Compound, Space group, System, Functional, Remark, CBM depth below vacuum [eV], experiment
rhombohedral Au1 Cr1 O2, "R-3m, rhombohedral", "(11-20)-oriented surface, 9.1 Å thin film", DFT (PBE), -, 4.02, -
trirutile-type MgTa2O6, -, "(001)-oriented surface, 13.8 Å thin film", HSE06@PBE, -, 4.07, -
orthorhombic S3 Se1 Sn2, "Pmn21, orthorhombic", "2D sheet, 2-layer", DFT-LDA, doubtful, 5.44, -
ZnSiO3, C2/m, "(100) surface, 11.8 Å film", DFT (r2SCAN), -, 4.62, -
zincblende AlAs, -, "(110)-oriented surface, 4.1 Å thin film", r2SCAN+rVV10, -, 3.67, AlAs (F-43m): electron affinity = 3.5 eV (approximate value)
monoclinic Ge1 Sn1 Te2, "Cm, monoclinic", "(010)-oriented surface, 4.3 Å thin film", DFT (PBEsol), -, 3.95, -
WMoSe2Te2, Cm, "sheet, 1 layer", rev-vdW-DF2, -, 3.84, -
CdI2-type HfS2, -, "2D sheet, 2-layer", DFT (r2SCAN), -, 5.11, -